r²SCAN, harmonic run on Ga(IO₃)₃ in P6₃, #173 finished: lowest Γ-point optical phonon frequency (r2SCAN, negative if imaginary) = 70 1/cm, ω_max(Γ) (r2SCAN, no LO-TO splitting) = 833 1/cm, minimum r2SCAN phonon frequency at cell-doubling zone-boundary points (negative if imaginary) = 36 1/cm, largest imaginary phonon frequency (r2SCAN, given as negative, 0 if none) = 0 1/cm, upper limit of the r2SCAN phonon spectrum = 843 1/cm, average phonon frequency (r2SCAN) = 356 1/cm
r²SCAN+rVV10 run on pyrite-type CdS₂ (511) (remark: may be polar) finished: surface formation energy = 0.65 J m⁻²
r²SCAN+rVV10 run on L21 ScNi₂Al (210), ISPIN = 1 finished: surface formation energy = 2.22 J m⁻²
HSE06 run on Cs3FeO3 in P21/c finished: calculated direct band gap = 3.51 eV
r²SCAN, with independent particles run on L21 Fe₂TiGa finished: film extinction coefficient at 365 nm = 2.95, film refractive index at 365 nm = 2.66
r²SCAN+U run on Mg₅O₂(AsO₄)₂ in P-1, #2 finished: average volume per atom = 11.8 Å3/atom
r2SCAN run on La₂Zn₃Ge₆ in Cmcm, #63 finished: net magnetic moment μ = 0.00 μB/atom
r2SCAN run on In2V2O7 in C2/m finished: net magnetic moment μ = 0.00 μB/atom
r2SCAN run on SrCdTl in C2/m, #12 finished: calculated energy gap = 0.00 eV
r²SCAN+rVV10 run on LaSbS₃ in P2₁/c, #14 finished: κL along a at 300 K (BTE, r2SCAN) = 0.77 W m-1 K-1, κ_lat,b (300 K, BTE, r2SCAN) = 1.14 W m-1 K-1, c-axis phonon thermal conductivity κph at T = 300 K (Boltzmann transport equation, r²SCAN meta-GGA) = 0.86 W m-1 K-1, phonon mean free path at 50% cumulative lattice thermal conductivity at 300 K (BTE, r2SCAN) = 7.4 nm, isotopically pure average lattice thermal conductivity at 300 K (r2SCAN, BTE) = 0.89 W m-1 K-1, r2SCAN BTE 4ph share of heat-carrying phonon scattering at T = 300 K = 16.0 %
r2SCAN run on Na2PtO2 in Immm, (001) surface finished: surface formation energy = 0.84 J m⁻²
AMSET without the carriers' screening of phonons (r²SCAN's bands fitted to HSE06's, with spin-orbit coupling) run on AgIn3P2Te2 in P-4m2 finished: n-type carrier mobility at 300 K computed with AMSET = 2317 cm²/(V s), AMSET-calculated power factor (PF) at 300 K, maximised over electron concentration = 6.1 μW/(cm K²), Seebeck coefficient calculated with AMSET at 300 K and an electron concentration of 10¹⁹ cm⁻³ = -63 μV K⁻¹, maximum figure of merit zT under electron doping at 300 K using an assumed lattice thermal conductivity = 0.16, second-best-axis μn at 300 K computed with AMSET = 2384 cm²/(V s), Fröhlich scattering rate for electrons in the pristine material at 300 K = 8.5 per ps
r2SCAN run on Mn3FeAl4 in P4/mmm finished: maximum on-site magnetic moment = 3.15 μB, magnetization = 0.06 T, magnitude of the spin polarisation of the Fermi-level density of states = 18 %, energetic preference for ferromagnetism over the lowest-lying alternative ordering = -38 meV per magnetic atom
HSE06 run on Cu₂HgSiSe₃S in Cm, #8 finished: calculated energy gap = 1.10 eV
r2SCAN run on Co₂Ge₃O₈ in Pmn2₁, #31 finished: lowest optical phonon frequency at Γ = 65 1/cm
Boltzmann equation in PBEsol run on CaNb₂O₆ in Pbcn, #60, temperature: 300 finished: PBEsol-BTE ⟨κ_lat⟩ at 300 K = 3.48 W m-1 K-1, lattice thermal conductivity along the least conductive direction at 300 K (BTE, PBEsol) = 2.67 W m-1 K-1, κL,max/κL,min at 300 K from the PBEsol phonon BTE = 1.89, average phonon linewidth-to-frequency ratio at 300 K from the Boltzmann transport equation with PBEsol = 2.21 %, ratio of off-diagonal to total phonon thermal conductivity at 300 K in a PBEsol BTE calculation = 16.50 %
HSE06 run on ZnIn₂GeN₄ in Pc, #7 finished: calculated direct band gap = 1.63 eV
r2SCAN run on L11 PdPt finished: D_calc = 16.58 g/cc, energy above the convex hull of competing phases = -4 meV atom⁻¹, cohesive energy per atom = 4.93 eV/atom, D(EF) = 1.62 per eV per atom
HSE06 run on PbIn2O5 in Cmcm finished: calculated energy gap = 1.57 eV
HSE06 run on Hg₂SiO₄ in Pnma, #62 finished: calculated direct band gap = 1.90 eV, D_calc = 7.16 g/cc, energy above the convex hull of competing phases = 68 meV atom⁻¹
r2SCAN run on L12 PdCu₃ finished: shear modulus G = 53 GPa, modulus of elasticity in tension = 145 GPa
optB86b-vdW run on Ba₃CaSi₂ in P2₁/m, #11 finished: E_form = -0.46 eV/atom
Boltzmann equation in the hybrid HSE06 run on MgPdTe in F-43m, temperature: 300 (remark: without scattering by electrons; metallic, and in good metals electrons carry most of the heat; the lattice part leaves out scattering by electrons, so may be too high) finished: direction-averaged lattice thermal conductivity κ_lat at 300 K from the HSE06 phonon BTE = 4.89 W m-1 K-1, lattice contribution to the thermal conductivity at 300 K, minimized over direction (Boltzmann equation, HSE06 hybrid functional) = 4.89 W m-1 K-1, max-to-min anisotropy ratio of the phonon thermal conductivity at 300 K from HSE06 BTE calculations = 1.00
r²SCAN+rVV10 run on wurtz-stannite Li₂CdGeO₄ finished: shear modulus G = 37 GPa, modulus of elasticity in tension = 97 GPa
HSE06 run on MnTaO₄ in P2₁/c, #14 finished: calculated energy gap = 2.90 eV
Meep, on r²SCAN run on MnB₄ in Pnnm, #58, gap: HSE06 finished: two-pitch best-focus delta of the mask = 5.4 nm, dense-line contrast of the mask = 96.9 %
r²SCAN+rVV10 run on TaTe₅ in Cmcm, #63 finished: E_form = -0.18 eV/atom
PBEsol run on Sc2In3 in P4/m finished: net magnetic moment μ = 0.00 μB/atom
r2SCAN run on UCo2Ge2 in I4/mmm finished: D_calc = 10.39 g/cc, energy above the convex hull of competing phases = -89 meV atom⁻¹, cohesive energy per atom = 4.94 eV/atom, D(EF) = 0.49 per eV per atom
HSE06 run on chalcopyrite AgAlSe₂ finished: E_form = -0.77 eV/atom
rev-vdW-DF2 run on In2SnSe4 in Cccm finished: net magnetic moment μ = 0.00 μB/atom
r2SCAN run on Mg₄TeSe₂S (114) in P-4m2, #115 finished: ionization potential (IP) = 6.00 eV